Computed values

| compound | space group | system | theory | remark | result |
|---|---|---|---|---|---|
| alpha-Al$_{2}$O$_{3}$ | R$\bar{3}$c, no. 167 | hydrogen-hafnium pair (H$_{\mathrm{i}}$–Hf$_{\mathrm{Al}}$), +1 charge state, S = 1/2, symmetry close to C1 | HSE | this charge is never the stable one | net spin on all the Al atoms 0.01 electrons; net spin on all the H atoms 0.58 electrons; net spin on all the Hf atoms 0.08 electrons; net spin on all the O atoms 0.34 electrons |
| AlN | - | antimony on the nitrogen site (Sb$_{\mathrm{N}}$), charge state +3, total spin 3/2, approximate point group C3v | PBEsol on HSE06 geometries | the ground state is unsure | net spin on all the Al atoms 0.53 electrons; net spin on all the N atoms 1.28 electrons; net spin on all the Sb atoms 1.19 electrons |